When CdTlSbCl6 in No. 149 is calculated with DD-PBE0, the theoretical E_gap is 4.72 eV.
We ran DFT-PBEsol on Al4P3As in No. 38 (biaxial ε∥ = -4.5%, (010) plane) and found that its theoretical E_gap is 0.40 eV.
When TaZnGaGe in I-4m2 is calculated with DFT-r2SCAN, the theoretical E_gap is 0.00 eV.
When AlInSc2N4 in No. 10 (+3.6% uniaxial deformation along [100]) is calculated with GW (G0W0 from r2SCAN), the theoretical E_gap is 2.56 eV.